[HSE06 ΔSCF on r²SCAN+rVV10 geometries] bare (110) face of In0.5Ga0.5As, surface As atom (bonded to Ga and In, and to O of the adsorbate; 1.1 Å above the adsorbate-free surface's top heavy atom) beside intact adsorbed O2, coverage 0.69 per nm² (remark: its lab check passed, but had no case like this; the alloy is an ordered stand-in; its calibration, in a metal, may not carry over; a bond of the surface opens): E_B(As 3d5/2) (adsorbate-free surface E_vac = 0, calibrated to one experimental line) = 46.31 eV